DFT results

[DD-PBE0 on HSE06 geometries] wurtzite GaN, complex of a substitutional B impurity at the Ga site and the N self-interstitial, charge +2, spin 1/2, about Cs symmetry, nucleus: Ga with 4 N at 1.91 to 1.94 Å, 4.05 Å from the atom with the most spin: ⁶⁹Ga nuclear quadrupole coupling eQV_zz/h = 13.5 MHz, spin density integrated over the atom's Voronoi cell = 0.003 electrons